Computed values

| Crystal | Space group | Case | Method | Remark | Result |
|---|---|---|---|---|---|
| InGaZnO4 (indium gallium zinc oxide) | #10 | complex of Hf substituting for In and an interstitial F atom (Hf_In–F_i), cation-ordered model, 6-fold O-coordinated In site, mean neighbour distance 2.19 Å, spin moment 1 μB at charge +1 and 0 μB at charge 0, higher-energy local minimum at charge +1 | DD-r2SCAN | - | mass-weighted displacement ΔQ between the charge states (+1/0) 7.10 amu^½ Å; largest displacement of an atom between the charge states (+1/0) 0.60 Å |
| chd adsorbed on Si/Ti-terminated Ti5Si3(0001) | - | chd: 1,3-cyclohexadiene | r2SCAN+rVV10//rev-vdW-DF2 | the same calculation in rev-vdW-DF2 missed its lab check; run without spin, with rev-vdW-DF2's change with spin added; the program warned about an electronic state | adsorption energy (negative if bound) -2.68 eV; formation energy (against CH4(g) and H2(g)) 4.72 eV |
| initially bare monoclinic ZrO2(-111), after adsorbing 3.0 HF per nm² | - | 1.33 nm² cell | HSE06//r2SCAN+rVV10 | a rebuilt layer, which a real surface needn't reach | shift of the vacuum level from the unmodified surface (against the potential deep in the slab) -0.22 eV |
| α-cristobalite SiO2(101) with 4.9 Q³ silanols/nm² | - | C atom (in CHNiO2; bonded to H, 2 O and Ni) of the adsorbed product of the step O-Ni(C5H5)* + HCOOH → O-Ni(O2CH)* + CpH (earlier: NiCp2 binds at O-H and loses Cp as CpH), at a coverage of 0.61/nm² | HSE06 ΔSCF on r2SCAN+rVV10 geometries | not checked against measurements; the product may have lower forms; less sure, as electrons probably drifted into a level that the hole pulls down | core-level C 1s binding-energy shift (relative to C bonded to H and 2 O in gaseous HCOOH) -1.07 eV |
| interstitial Ge in amorphous Ru46W28N26 | - | initially placed in the largest voids and relaxed, averaged over sites | r2SCAN | this method missed its lab check; a learned potential made the glass; other atoms move most in some hops; single hops understate the barrier to diffusion | barrier of the easiest single hop 1.35 eV |
| hydroxylated m-HfO2(001) at a bridging OH coverage of 7.6 nm⁻² | - | O atom (bonded to C, and to Hf of the surface) of intact adsorbed acetic acid, at a coverage of 0.95/nm² | r2SCAN ΔSCF on r2SCAN+rVV10 geometries | its lab check passed, but had no case like this; at best metastable, as a reacted form is lower | core-level O 1s binding energy (from the vacuum level of the adsorbate-free surface, calibrated to one measured line) 537.86 eV; core-level O 1s binding-energy shift (relative to the substrate's own line) 2.56 eV; initial-state part of the O 1s shift (relative to the substrate's own line) 1.26 eV; final-state (screening) part of the O 1s shift (relative to the substrate's own line) 1.30 eV |
| GaN (gallium nitride) | - | complex of In substituting for Ga and Mn substituting for Ga (In_Ga–Mn_Ga), charge -1, spin 5/2, about Cs symmetry, nucleus: N with 2 Ga at 1.88 to 1.89 Å, 1 Mn at 2.06 Å and 1 In at 2.08 Å, 2.06 Å from the atom with the most spin | HSE06 | - | net p spin on the atom (in its PAW sphere) 0.021 electrons |
| zinc blende AlN with Be on 18.8% of the cation sites and compensating vacancies on 6.25% of the N sites | - | stress-free, one quasi-random Al39Be9N45 cell | r2SCAN+rVV10 | not checked against measurements | lattice constant a 4.329 Å |
| Nb(N(CH3)2)5 + CH3 → Nb(CH3NCH2)(N(CH3)2)4 + CH4 in the gas phase | - | - | ωB97X-D3(BJ) | - | C-H distance (reacting bond in the first reactant) 1.10 Å; C-H Mayer bond order (reacting bond in the first reactant) 0.96; Hirshfeld charge on the Nb in the first reactant 0.85 e; Hirshfeld charge on the C at the reaction site in the first reactant -0.08 e |
| ordered In0.5Al0.5P | #115 | Cd substituting for In (Cd_In) | HSE06 | - | distance from the Cd atom to its nearest neighbour, P (charge 0) 2.52 Å; displacement of the Cd atom from the lattice site (charge 0) 0.06 Å; distance from the Cd atom to its nearest neighbour, P (charge -1) 2.54 Å; displacement of the Cd atom from the lattice site (charge -1) 0.01 Å |
| ZnO:Ca (41.7 cat%), layered hexagonal structure with the layers fixed flat | - | fully relaxed, single Zn28Ca20O48 SQS | LDA | not checked against measurements | energy relative to the wurtzite phase 27.5 meV per formula unit |
| Ga-Zn-O in the amorphous phase (Ga:Zn at. ratio 1:1) | - | Zn atom (bonded to 4 O; 3.88 Å from the defect) at interstitial H (charge -1; as H on metal; nearest metals Zn at 1.7 Å, Zn at 1.7 Å, Zn at 2.8 Å, Zn at 3.1 Å and Ga at 3.2 Å) | LAK on r2SCAN geometries | such values missed their lab check; a learned potential made the glass; usually not the lowest form at this charge | quadrupole coupling C_Q of ⁶⁷Zn 21.2 MHz |
| GaN:Lu (33.3 cat%), layered hexagonal structure with the layers fixed flat | - | in-plane cell vectors of the wurtzite phase's (0001) plane scaled by +3% biaxial strain, one special quasi-random Ga32Lu16N48 cell | r2SCAN+rVV10 | - | effective coordination number of Ga 3.5; mean bond length of Ga 1.955 Å; effective coordination number of Lu 4.5; mean bond length of Lu 2.190 Å; effective coordination number of N 3.5; mean bond length of N 2.014 Å |
| Ga-Zn-O in the amorphous phase (Ga:Zn at. ratio 5:1) | - | H atom (no metal; nearest O at 2.08 and 2.44 Å) with the most spin in its sphere at interstitial H (charge 0; as unbonded H; nearest metals Zn at 2.4 Å, Ga at 2.6 Å, Ga at 2.7 Å, Ga at 2.7 Å and Ga at 2.8 Å) | LAK on r2SCAN geometries | a learned potential made the glass; this form is never the stable one in HSE06 | isotropic ¹H hyperfine coupling 1260 MHz; principal ¹H hyperfine value (smallest in size) 1255 MHz; principal ¹H hyperfine value (middle in size) 1262 MHz; principal ¹H hyperfine value (largest in size) 1263 MHz |
| luzonite-type Ga0.75Al0.25As | - | Ti substituting for Al (Ti_Al), alloy with ordered site occupancies, growth conditions best suited to forming the defect, μ_Ti − μ_Ti(elemental) = -2.13 eV, μ_Al − μ_Al(elemental) = -1.25 eV | r2SCAN with HSE06 band edges | not checked against measurements | formation energy with Fermi level at valence band top (charge +1) 1.01 eV; formation energy with Fermi level at valence band top (charge 0) 1.71 eV; formation energy with Fermi level at valence band top (charge -1) 3.01 eV; formation energy with Fermi level in mid gap 1.71 eV |
| β-Ga2O3 | - | Ca substituting for Ga (Ca_Ga), Ga site in a shell of 6 O, mean radius 2.00 Å, charge states +1 and 0 with net moments of 2 μB and 1 μB respectively, the 0 state being metastable | HSE06 | the host also self-traps holes; such energies were too low in their lab check | vertical photoionization energy (hole release from charge +1) 1.69 eV |
| Si | - | complex of Zn at a substitutional site and an interstitial C atom (Zn_Si–C_i), total magnetic moment 0 μB for q = 0 and 1 μB for q = -1, metastable configuration at q = -1 | r2SCAN | it has rearranged away from the named sites; the same atoms are lower as another defect; one charge would lose its carrier to a band | mass-weighted displacement ΔQ between the charge states (0/-1) 2.63 amu^½ Å; largest displacement of an atom between the charge states (0/-1) 0.27 Å |
| Zn2SnO4 (P4122) with Ge on 25% of the Sn sites (3.1×10²¹ cm⁻³) | - | periodic array of neutral dopants, at the undoped r2SCAN lattice, no spin-orbit coupling | LAK on r2SCAN geometries | not checked against measurements | number of free carriers per dopant in the host's bands 0.00 |
| diffusion of the interstitial F along the coherent interface of C54 TiSi2(001) with O-terminated α-quartz SiO2(0001) | - | 1:1 commensurate surface cells, twist angle 0.1°, in-plane strains of -2.9% and -3.4% in SiO2, axes chosen so that a < b < c | PBEsol | the same calculation in r2SCAN missed its lab check; an idealized interface; some host atoms leave their sites in the lowest form | migration barrier in the easiest direction minus the bulk's 1.33 eV; migration barrier in the easiest direction minus the bulk's, plus the segregation energy -2.40 eV |
| Ga on Si's site near the interface of amorphous SiO2 on amorphous InGaZnO4 | - | 1.3 Å into the amorphous SiO2 from interface 1, at a site bonded to 4 O, Fermi level at the VBM of amorphous InGaZnO4, against α-Ga and Si | r2SCAN | one site in one model; not checked against measurements | formation energy (charge 0) 5.51 eV; formation energy (charge -1) 5.57 eV |
| gaseous RuOF2 | - | name: difluorooxoruthenium | binary-encounter-Bethe (BEB) theory on G0W0 levels//ωB97X-D3(BJ) | not checked against measurements | total electron-impact ionization cross section at 12 eV 0.169 Å²; total electron-impact ionization cross section at 15 eV 0.594 Å²; total electron-impact ionization cross section at 20 eV 2.15 Å²; total electron-impact ionization cross section at 30 eV 4.75 Å²; total electron-impact ionization cross section at 50 eV 7.34 Å²; total electron-impact ionization cross section at 70 eV 8.34 Å² |
| non-crystalline Zn2SiO4 | - | reaction Zn-O + NH3 → Zn-NH2 + H-O of one molecule with one Zn-O bond, single representative site, r(Zn–O) = 1.98 Å, 4 O on the attacked Zn, 1 Si + 2 Zn on the leaving O, angles to the bond 100°/121° | r2SCAN+rVV10 | a learned potential made the glass | calculated gap of the cell at Γ (before the molecule comes) 2.75 eV; calculated gap of the cell at Γ (with the molecule beside it, before it reacts) 2.68 eV |
| Si-Si bond rupture of Si(OH)F-Si under attack by water (with help from NH3) in aqueous solution, on an edge of a ten-atom cage of silicon with H caps, as on a (100) face (cluster model) | - | 3 additional explicit H₂O, etchant at 1 mol L⁻¹, associative reaction path | LC-ωPBE-D3(BJ)/SMD//B3LYP-D4 | this method missed its lab check | Gibbs energy of the product complex relative to the separated reactants (25 °C) -77.1 kJ/mol |
| In-Ga-O in the amorphous phase (In:Ga at. ratio 2:1) | - | In atom (bonded to 6 O at 2.13 to 2.32 Å), defect-free, melt-quenched sample 7 | r2SCAN with semicore states | such values missed their lab check, which had only other elements; a learned potential made the glass | quadrupole coupling C_Q of ¹¹⁵In -211 MHz |